Simulation summary

We ran PBEsol on the (11-20) surface of Ta2NbWC2 (space group P3m1) (7.7 Å film) and found that its work function is 3.79 eV.
When gallium-site silicon in In2GaAlSb4 (space group P-4m2, No. 115) (on 1 of 4 sublattice sites) is calculated with r2SCAN, the lattice constant a is 4.508 Å, the lattice constant c is 25.34 Å, the mean distance from the doped site to its 4 nearest neighbours is 2.653 Å and the change in volume per atom is 0.406 %.
We ran r2SCAN on BaMg2P2 (space group I4/mmm, No. 139) and found that its lattice constant a is 4.238 Å and its lattice constant c is 13.44 Å.
When Cs2PtBi2 (space group Cmcm, No. 63) is calculated with PBE0, the theoretical band gap is 1.63 eV.
We ran SOGGA on a neutral Co-on-Sc antisite in ScCo2NiC (space group P4/mmm) (30-atom cell) and found that its density of states within about 0.4 eV of the Fermi level is 0.806 states/eV per atom, its spin polarisation near the Fermi level is -20.86 %, its net spin moment of the cell is 3.349 μB and its largest spin moment on one atom is 2.053 μB.
When a (010)-oriented CsMgInAs2 surface (space group C2/m, No. 12) (8.8 Å thick layer) is calculated with AM05, the ionization potential is 3.42 eV.
We ran r2SCAN+D3(BJ) on a neutral vacancy on the titanium sublattice (next to 6 N) in Ti2Nb4CN5 (space group P1, No. 1) (36-atom host supercell) and found that its density of states within about 0.4 eV of the Fermi level is 0.380 states/eV per atom.
We ran HISS on a (010)-oriented ScZr5N6 surface (space group C2/m, No. 12) (9.6 Å thick layer) and found that its work function is 2.33 eV.
When a (10-10)-oriented Ta2AlC MAX phase surface (space group P63/mmc, No. 194) (13.3 Å thick layer) is calculated with r2SCAN, the work function is 4.23 eV.
When a (110)-oriented KTiPSe5 surface (space group C2/m, No. 12) (13.5 Å thick layer) is calculated with LDA, the electron affinity is 4.73 eV.
We ran r2SCAN+D4 on a neutral Ba interstitial in Ba4SrAu2O8 (space group I4/mmm) (30-atom cell) and found that its net spin moment of the cell is 1.951 μB and its largest spin moment on one atom is 0.436 μB.
When Ag2SiS3 (space group P21/c) is calculated with PBEsol, the lattice constant a is 6.498 Å, the lattice constant b is 6.540 Å, the lattice constant c is 13.07 Å and the β of the conventional cell is 117.5 °.